DFT results

At the MACE-MPA-0 (machine-learned potential) level, PtPd<sub>4</sub>CoSi<sub>3</sub> (Pm, No. 6) ([001], [010] shear strain component = +2.25%) shows an energy relative to the unstrained cell of 1.624 meV/atom and a shear stress of 1.633 GPa.
According to optB86b-vdW, Cd2AsCl (P3m1) (+1% biaxial strain in the (0001) plane) has an energy relative to the unstrained cell of 1.244 meV/atom and a mean in-plane stress, positive in tension of 0.788 GPa.
At the GGA-PBE level, LiSbO3 (R-3) (-3% biaxial strain in the (11-20) plane) shows an energy relative to the unstrained cell of 9.767 meV/atom and a mean in-plane stress, positive in tension of -4.435 GPa.
According to SevenNet-l3i5 (machine-learned potential), In<sub>4</sub>GaP<sub>4</sub>As (Cm, No. 8) (biaxial ε<sub>∥</sub> = +1%, (001) plane) has an energy relative to the unstrained cell of 1.722 meV/atom and a mean in-plane stress, positive in tension of 1.054 GPa.
At the MACE-MPA-0 (machine-learned potential) level, Pt<sub>2</sub>ZnAg (P4/mmm, No. 123) (biaxial ε<sub>∥</sub> = -3%, (001) plane) shows an energy relative to the unstrained cell of 16.30 meV/atom and a mean in-plane stress, positive in tension of -5.957 GPa.
According to PET-OMat-S (machine-learned potential), cubic potassium hexachlorostannate (Fm-3m, No. 225) (+2% axial strain along [111] at fixed cross-section) has an energy relative to the unstrained cell of 0.723 meV/atom and a uniaxial stress, positive in tension of 0.374 GPa.
According to PET-OMat-S (machine-learned potential), CoAuIn<sub>2</sub> (Cmmm, No. 65) (+3% equibiaxial strain in (100), other strain components zero) has an energy relative to the unstrained cell of 17.78 meV/atom and a mean in-plane stress, positive in tension of 4.232 GPa.
At the GGA-PBE level, zinc silicate (I-42d, No. 122) (uniaxial strain ∥ [001]: +3.6%) shows an energy relative to the unstrained cell of 3.621 meV/atom and a uniaxial stress, positive in tension of 2.672 GPa.
According to GFN1-xTB (tight binding), InGa<sub>3</sub>AlN<sub>5</sub> (Cm, No. 8) (uniaxial strain ∥ [100]: +1%) has an energy relative to the unstrained cell of 0.607 meV/atom and a uniaxial stress, positive in tension of 1.430 GPa.
At the PBE+D3(BJ) level, 2H-tin disulfide (P-3m1, No. 164) (biaxial ε<sub>∥</sub> = -0.5%, (0001) plane) shows an energy relative to the unstrained cell of 0.574 meV/atom and a mean in-plane stress, positive in tension of -0.739 GPa.
According to MACE-MPA-0+D3(BJ) (machine-learned potential), Mg<sub>2</sub>TiGeO<sub>6</sub> (R3, No. 146) (biaxial ε<sub>∥</sub> = +3.6%, (0001) plane) has an energy relative to the unstrained cell of 31.83 meV/atom and a mean in-plane stress, positive in tension of 13.48 GPa.
At the GGA-PBE level, Au<sub>2</sub>CuSn<sub>3</sub> (C2/m, No. 12) (uniaxial strain ∥ [010]: -1%) (remark: doubtful) shows an energy relative to the unstrained cell of 0.152 meV/atom.
At the PET-MAD-S 1.6 (machine-learned potential) level, BaSrTa2O6 (Amm2) (+0.8% uniaxial strain along [100]) shows an energy relative to the unstrained cell of 0.567 meV/atom and a uniaxial stress, positive in tension of 1.710 GPa.
According to GGA-PBE, Al4B3P7 (Cm) (+1% biaxial strain in the (001) plane, other dimensions held) has an energy relative to the unstrained cell of 2.466 meV/atom and a mean in-plane stress, positive in tension of 2.405 GPa.
At the SevenNet-l3i5 (machine-learned potential) level, hafnium silicate (F-43m, No. 216) (biaxial ε<sub>∥</sub> = -0.8%, (001) plane) shows an energy relative to the unstrained cell of 0.708 meV/atom and a mean in-plane stress, positive in tension of -0.604 GPa.
According to GGA-PBEsol, Cs<sub>4</sub>As<sub>3</sub>Cl<sub>3</sub> (Cm, No. 8) (biaxial ε<sub>∥</sub> = -1%, (001) plane) has an energy relative to the unstrained cell of 0.439 meV/atom and a mean in-plane stress, positive in tension of -0.136 GPa.
At the RPBE level, wurtzite beryllium telluride (biaxial ε<sub>∥</sub> = +0.75%, (0001) plane) shows an energy relative to the unstrained cell of 0.842 meV/atom and a mean in-plane stress, positive in tension of 0.966 GPa.
At the r²SCAN level, SiSn (C2/c) (+1% biaxial strain in the (001) plane) shows an energy relative to the unstrained cell of 1.869 meV/atom and a mean in-plane stress, positive in tension of 1.097 GPa.
According to MACE-MPA-0 (machine-learned potential), SnSi<sub>3</sub>Ge<sub>4</sub> (Amm2, No. 38) (uniaxial strain ∥ [010]: -1.2%) has an energy relative to the unstrained cell of 0.917 meV/atom and a uniaxial stress, positive in tension of -1.059 GPa.
At the MACE-MPA-0 (machine-learned potential) level, CuNi<sub>4</sub>GaSe<sub>8</sub> (F-43m, No. 216) (biaxial ε<sub>∥</sub> = +0.75%, (110) plane) shows an energy relative to the unstrained cell of 0.779 meV/atom and a mean in-plane stress, positive in tension of 0.867 GPa.
At the GGA-PBE level, Ga<sub>2</sub>AsSb (P3m1, No. 156) (biaxial ε<sub>∥</sub> = +2%, (0001) plane) shows an energy relative to the unstrained cell of 7.699 meV/atom and a mean in-plane stress, positive in tension of 2.228 GPa.
According to GGA-PBE, Sc<sub>2</sub>AlGaO<sub>6</sub> (R3, No. 146) (biaxial ε<sub>∥</sub> = +2.4%, (0001) plane) has an energy relative to the unstrained cell of 14.63 meV/atom and a mean in-plane stress, positive in tension of 9.288 GPa.
At the PET-OMAD-S (machine-learned potential) level, Al2NP (P3m1) (+1% biaxial strain in the (11-20) plane) shows an energy relative to the unstrained cell of 2.118 meV/atom and a mean in-plane stress, positive in tension of 2.115 GPa.
At the PBE+D3 level, a sheet of SbInSe2Te (+2% biaxial strain in its plane) shows an energy relative to the unstrained cell of 6.290 meV/atom and a mean in-plane stress, positive in tension of 1.619 N/m.